DFT results

GGA-PBEsol gives In3Mg2Pd2Sr [Cm] a formation energy per atom of -0.5 eV atom⁻¹. LDA predicts that Ag2BiGaTe4 [I-4] has a formation energy per atom of -0.1 eV atom⁻¹. PET-OMat-S+D3(BJ) (machine-learned potential) predicts that Cd2SSe [Pmc21] has a formation energy per atom of -0.6 eV atom⁻¹. MS1 gives Al3Co2Mn [Cmmm] (remark: not the ground state; doubtful: it includes the strain energy of another functional's geometry) a formation energy per atom of -0.5 eV atom⁻¹. rev-vdW-DF2 predicts that BrCl5CsGeTl [Imm2] has a formation energy per atom of -1.3 eV atom⁻¹. HSE gives Zn2Cd2STe3 [C2] a formation energy per atom of -0.6 eV atom⁻¹. PET-MAD-S 1.6 (machine-learned potential) predicts that Al3InP2Sb2 [Amm2] has a formation energy per atom of -0.4 eV atom⁻¹. LDA gives CdMg6O7 [I4/mmm] (remark: doubtful: it includes the strain energy of another functional's geometry) a formation energy per atom of -2.8 eV atom⁻¹. r²SCAN gives BaN4SrTi2 [I-4] a formation energy per atom of -1.5 eV atom⁻¹. GGA-PBEsol predicts that BaMgAsBr [P4/nmm] has a formation energy per atom of -1.4 eV atom⁻¹. vdW-DF predicts that Ag2Mg3Zn [P4/mmm] has a formation energy per atom of -0.2 eV atom⁻¹. AM05 gives Cu2HfRh2ScSi4 [C222] a formation energy per atom of -0.7 eV atom⁻¹.